First-principles data

compound; system; functional; spin population summed over all C atoms [electrons]; spin population summed over all S atoms [electrons]; spin population summed over all Si atoms [electrons]
4H-SiC; vacancy-S pair (VC–SC), polytype: 4H, defect charge: +1, total spin: 1/2, sites: hexagonal C and quasi-cubic C, approx. defect point group: Cs; r2SCAN on HSE06 geometries; 0.36; 0.00; 0.64